First-principles data

HfV8MoW2 (No. 156) by TM (remark: doubtful: it includes the strain energy of another functional's geometry) -> mixing energy relative to HfV8W3 and HfV8Mo3 in the P3m1 structure 0.685 meV/atom